With DFT (PBEsol), we obtain for C-type yttrium oxide an E_form of -3.66 eV/atom. As measured, Y2O3 (Ia-3) has a formation enthalpy of -455.4 kcal/mol (cubic, 298 K).
With DFT-LDA, we obtain for K2PdNiH6 in P-3m1 (remark: doubtful: it includes the strain energy of another functional's geometry) an E_form of -0.34 eV/atom.
Calculations on cubic Cs2NaAlF6 in Fm-3m with PBEsol+D3 (remark: doubtful: it includes the strain energy of another functional's geometry) yield an E_form of -3.35 eV/atom.
Calculations on Zr2TaFe in P4mm with HSE06 hybrid DFT (remark: doubtful: it includes the strain energy of another functional's geometry) yield an E_form of 0.10 eV/atom.
With r2SCAN meta-GGA, we obtain for MnCu3Fe2Ge6 in C2/m an E_form of 0.11 eV/atom.
Calculations on KBiTe2 in R-3m with r2SCAN meta-GGA yield an E_form of -0.73 eV/atom.
Calculations on K2MgCoH6 in P-3m1 with DFT-LDA (remark: doubtful: it includes the strain energy of another functional's geometry) yield an E_form of -0.37 eV/atom.
Calculations on a two-dimensional (2D) nanosheet of Hf2Ti2Se5Te3 in Pm (layer count 1) with optPBE-vdW (remark: doubtful: it includes the strain energy of another functional's geometry) yield an E_form of -0.98 eV/atom.